We ran HSE06 on interstitial H in amorphous InGaZnO4 (cooled at 3 K/ps) (168-atom sample no. 4, Fermi level at the conduction band minimum, against ½H2) (remark: a learned potential made the glass; not checked against measurements) and found that its formation energy at the most stable site in charge state +1 is -0.91 eV, its defect formation energy at the lowest-energy site (q = -1, only the hydride counted for q = -1) is 0.94 eV and its formation energy of a hydroxyl with two nearby trapped electrons at the most stable site in charge state -1 is 0.57 eV.